Q: What does binary-encounter-Bethe (BEB) theory on G0W0 levels//ωB97X-D3(BJ) give for gaseous CHI (name: iodomethylene) (remark: not checked against measurements; a ground state's spin is unsure)?
A: The total electron-impact ionization cross section at 70 eV is 7.82 Å², the total electron-impact ionization cross section at 100 eV is 7.25 Å², the total electron-impact ionization cross section at 200 eV is 5.38 Å², the total electron-impact ionization cross section at 500 eV is 2.99 Å² and the total electron-impact ionization cross section at 1000 eV is 1.77 Å².

Q: What does binary-encounter-Bethe (BEB) theory on G0W0 levels//ωB97X-D3(BJ) give for gaseous Si(CF3) (name: (trifluoromethyl)silicon) (remark: not checked against measurements)?
A: The total electron-impact ionization cross section at 70 eV is 8.18 Å², the total electron-impact ionization cross section at 100 eV is 8.34 Å², the total electron-impact ionization cross section at 200 eV is 7.16 Å², the total electron-impact ionization cross section at 500 eV is 4.53 Å² and the total electron-impact ionization cross section at 1000 eV is 2.84 Å².

Task: estimate the binary-encounter-Bethe (BEB) theory on G0W0 levels//ωB97X-D3(BJ) result for gaseous NS (name: nitrogen monosulfide) (remark: not checked against measurements).
Answer: total electron-impact ionization cross section at 70 eV 5.00 Å², total electron-impact ionization cross section at 100 eV 4.86 Å², total electron-impact ionization cross section at 200 eV 3.84 Å², total electron-impact ionization cross section at 500 eV 2.24 Å² and total electron-impact ionization cross section at 1000 eV 1.35 Å²

Q: What does binary-encounter-Bethe (BEB) theory on Hartree-Fock orbitals with an ωB97M-V threshold give for gaseous LaH(OiPr)2 (name: hydridodiisopropoxolanthanum) (remark: not checked against measurements)?
A: The total electron-impact ionization cross section at 70 eV is 24.7 Å², the total electron-impact ionization cross section at 100 eV is 24.2 Å², the total electron-impact ionization cross section at 200 eV is 19.4 Å², the total electron-impact ionization cross section at 500 eV is 11.5 Å² and the total electron-impact ionization cross section at 1000 eV is 6.96 Å².

Q: What does binary-encounter-Bethe (BEB) theory on G0W0 levels//ωB97X-D3(BJ) give for gaseous IrH(PF3)2 (name: hydridobis(trifluorophosphine)iridium) (remark: not checked against measurements)?
A: The total electron-impact ionization cross section at 70 eV is 18.8 Å², the total electron-impact ionization cross section at 100 eV is 19.3 Å², the total electron-impact ionization cross section at 200 eV is 16.7 Å², the total electron-impact ionization cross section at 500 eV is 10.6 Å² and the total electron-impact ionization cross section at 1000 eV is 6.61 Å².

Q: What does binary-encounter-Bethe (BEB) theory on G0W0 levels//ωB97X-D3(BJ) give for gaseous Sb4 (name: tetraantimony) (remark: not checked against measurements)?
A: The total electron-impact ionization cross section at 70 eV is 21.0 Å², the total electron-impact ionization cross section at 100 eV is 18.4 Å², the total electron-impact ionization cross section at 200 eV is 12.7 Å², the total electron-impact ionization cross section at 500 eV is 6.67 Å² and the total electron-impact ionization cross section at 1000 eV is 3.87 Å².

Task: estimate the binary-encounter-Bethe (BEB) theory on G0W0 levels//ωB97X-D3(BJ) result for gaseous WOI2 (name: diiodooxotungsten) (remark: not checked against measurements).
Answer: total electron-impact ionization cross section at 70 eV 17.0 Å², total electron-impact ionization cross section at 100 eV 16.0 Å², total electron-impact ionization cross section at 200 eV 12.1 Å², total electron-impact ionization cross section at 500 eV 6.87 Å² and total electron-impact ionization cross section at 1000 eV 4.12 Å²

Task: estimate the binary-encounter-Bethe (BEB) theory on G0W0 levels//ωB97X-D3(BJ) result for gaseous Ga(NEt2) (name: (diethylamido)gallium) (remark: not checked against measurements).
Answer: total electron-impact ionization cross section at 70 eV 17.9 Å², total electron-impact ionization cross section at 100 eV 17.3 Å², total electron-impact ionization cross section at 200 eV 13.8 Å², total electron-impact ionization cross section at 500 eV 8.32 Å² and total electron-impact ionization cross section at 1000 eV 5.14 Å²

Task: estimate the binary-encounter-Bethe (BEB) theory on G0W0 levels//ωB97X-D3(BJ) result for gaseous SbH2Et (name: ethyldihydridoantimony) (remark: not checked against measurements).
Answer: total electron-impact ionization cross section at 70 eV 11.9 Å², total electron-impact ionization cross section at 100 eV 11.1 Å², total electron-impact ionization cross section at 200 eV 8.34 Å², total electron-impact ionization cross section at 500 eV 4.68 Å² and total electron-impact ionization cross section at 1000 eV 2.78 Å²

Q: What does binary-encounter-Bethe (BEB) theory on G0W0 levels//ωB97X-D3(BJ) give for gaseous SeMe(SH) (name: methyl(sulfanyl)selenium) (remark: not checked against measurements)?
A: The total electron-impact ionization cross section at 70 eV is 12.1 Å², the total electron-impact ionization cross section at 100 eV is 11.3 Å², the total electron-impact ionization cross section at 200 eV is 8.41 Å², the total electron-impact ionization cross section at 500 eV is 4.70 Å² and the total electron-impact ionization cross section at 1000 eV is 2.79 Å².

Task: estimate the binary-encounter-Bethe (BEB) theory on G0W0 levels//ωB97X-D3(BJ) result for gaseous AlCl(NEt2) (name: chloro(diethylamido)aluminium) (remark: not checked against measurements).
Answer: total electron-impact ionization cross section at 70 eV 20.9 Å², total electron-impact ionization cross section at 100 eV 20.0 Å², total electron-impact ionization cross section at 200 eV 15.5 Å², total electron-impact ionization cross section at 500 eV 8.92 Å² and total electron-impact ionization cross section at 1000 eV 5.36 Å²

Task: estimate the binary-encounter-Bethe (BEB) theory on G0W0 levels//ωB97X-D3(BJ) result for gaseous MoOCl2 (name: dichlorooxomolybdenum) (remark: not checked against measurements).
Answer: total electron-impact ionization cross section at 70 eV 12.8 Å², total electron-impact ionization cross section at 100 eV 12.5 Å², total electron-impact ionization cross section at 200 eV 9.97 Å², total electron-impact ionization cross section at 500 eV 5.90 Å² and total electron-impact ionization cross section at 1000 eV 3.58 Å²

Q: What does binary-encounter-Bethe (BEB) theory on G0W0 levels//ωB97X-D3(BJ) give for gaseous LaH3 (name: lanthanum trihydride) (remark: not checked against measurements)?
A: The total electron-impact ionization cross section at 70 eV is 8.47 Å², the total electron-impact ionization cross section at 100 eV is 7.71 Å², the total electron-impact ionization cross section at 200 eV is 5.59 Å², the total electron-impact ionization cross section at 500 eV is 3.08 Å² and the total electron-impact ionization cross section at 1000 eV is 1.82 Å².

Q: What does binary-encounter-Bethe (BEB) theory on G0W0 levels//ωB97X-D3(BJ) give for gaseous InH2(hmds) (name: (bis(trimethylsilyl)amido)dihydridoindium) (remark: not checked against measurements)?
A: The total electron-impact ionization cross section at 70 eV is 33.7 Å², the total electron-impact ionization cross section at 100 eV is 32.3 Å², the total electron-impact ionization cross section at 200 eV is 25.3 Å², the total electron-impact ionization cross section at 500 eV is 14.7 Å² and the total electron-impact ionization cross section at 1000 eV is 8.91 Å².

Task: estimate the binary-encounter-Bethe (BEB) theory on G0W0 levels//ωB97X-D3(BJ) result for gaseous Ga(OEt) (name: ethoxogallium) (remark: not checked against measurements).
Answer: total electron-impact ionization cross section at 70 eV 11.0 Å², total electron-impact ionization cross section at 100 eV 10.8 Å², total electron-impact ionization cross section at 200 eV 8.92 Å², total electron-impact ionization cross section at 500 eV 5.53 Å² and total electron-impact ionization cross section at 1000 eV 3.47 Å²

Task: estimate the binary-encounter-Bethe (BEB) theory on G0W0 levels//ωB97X-D3(BJ) result for gaseous ZnH(iPr) (name: hydrido(isopropyl)zinc) (remark: not checked against measurements).
Answer: total electron-impact ionization cross section at 70 eV 12.5 Å², total electron-impact ionization cross section at 100 eV 12.3 Å², total electron-impact ionization cross section at 200 eV 10.1 Å², total electron-impact ionization cross section at 500 eV 6.26 Å² and total electron-impact ionization cross section at 1000 eV 3.93 Å²

Q: What does binary-encounter-Bethe (BEB) theory on G0W0 levels//ωB97X-D3(BJ) give for gaseous InH3(PMe3) (name: trihydrido(trimethylphosphine)indium) (remark: not checked against measurements)?
A: The total electron-impact ionization cross section at 70 eV is 19.0 Å², the total electron-impact ionization cross section at 100 eV is 18.2 Å², the total electron-impact ionization cross section at 200 eV is 14.3 Å², the total electron-impact ionization cross section at 500 eV is 8.38 Å² and the total electron-impact ionization cross section at 1000 eV is 5.09 Å².